Calculated properties

1. potassium hydrosulfide (#11): DFT (r2SCAN) elastic constant C$_{44}$ 3.8 GPa, elastic constant C$_{55}$ 6.4 GPa, elastic constant C$_{66}$ 16.1 GPa, elastic constant C$_{15}$ 0.4 GPa, elastic constant C$_{25}$ -2.2 GPa, elastic constant C$_{35}$ -3.5 GPa
2. Li2Cu2TeO6 (C2/m): r2SCAN+U principal EFG component V$_{zz}$ at the Li site -0.091 ×10²¹ V/m², EFG asymmetry parameter η at the Li site 0.29, Li quadrupolar coupling magnitude 0.088 MHz, Li NQR frequency ν$_{NQR}$ (highest line) 0.045 MHz, principal EFG component V$_{zz}$ at the Cu site -14.0 ×10²¹ V/m², EFG asymmetry parameter η at the Cu site 0.16
3. TlGaZrCl6 (P-31c): r2SCAN+rVV10 principal EFG component V$_{zz}$ at the Zr site 0.36 ×10²¹ V/m², EFG asymmetry parameter η at the Zr site 0.00, Zr quadrupolar coupling magnitude 1.51 MHz, Zr NQR frequency ν$_{NQR}$ (highest line) 0.454 MHz, principal EFG component V$_{zz}$ at the Cl site 4.88 ×10²¹ V/m², EFG asymmetry parameter η at the Cl site 0.95
4. C$_{12}$H$_{10}$Cl$_2$HgN$_4$ (#2): r2SCAN+rVV10 shifted to the HSE06 gap principal refractive index at 589 nm (axis inclined 21° to c) 1.77, index of refraction at 48° to the b-axis for a wavelength of 589 nm 1.88, n(589 nm) at 37° from the a axis 1.98
5. CuY$_8$Se$_4$S$_3$ (#166): DFT (r2SCAN) imaginary part of the dielectric constant due to interband transitions at 3 eV 3.4, imaginary part of the dielectric constant due to interband transitions at 5 eV 5.4
6. Ni2PdF6 (P42/mnm): r2SCAN+U pressure coefficient of the band gap dE_g/dP -4.3 meV/GPa, calculated hydrostatic deformation potential of the gap (dE_g/dlnV) 0.51 eV, log-log slope of magnetic moment versus volume 0.07, bulk modulus of elasticity 117 GPa
7. rubidium cadmium scandium bromide (RbCd$_2$ScBr$_8$) (#12): r2SCAN+rVV10 minimum Cd–Br interatomic distance 2.51 Å, minimum Sc–Br interatomic distance 2.64 Å, minimum Rb–Br interatomic distance 3.48 Å
8. strontium palladium titanium oxide (Sr$_4$PdTi$_3$O$_{12}$) (#2): DFT (r2SCAN) atomic volume 12 A^3/atom
9. CuMnGaTe4 (P4122): r2SCAN+rVV10 average partial charge on copper by Bader partitioning 0.22 e, average partial charge on manganese by Bader partitioning 0.89 e, average partial charge on gallium by Bader partitioning 0.74 e, average partial charge on tellurium by Bader partitioning -0.46 e
10. Ni2In-type strontium hydride: DFT (r2SCAN) bulk-to-shear modulus ratio 1.54, v$_l$ 4.63 km/s, transverse elastic wave velocity v$_t$ 2.73 km/s, mean sound velocity v$_m$ 3.03 km/s, Debye characteristic temperature 375 K, κ$_L$,min 0.97 W m-1 K-1
11. Eu7Au3 (P63mc): DFT (r2SCAN) volume magnetization μ$_{0M}$ 1.84 T, spin polarisation at the Fermi level 64 %
12. V-W compound V$_3$W (#71): DFT (r2SCAN) principal EFG component V$_{zz}$ at the W site 4.31 ×10²¹ V/m², EFG asymmetry parameter η at the W site 0.90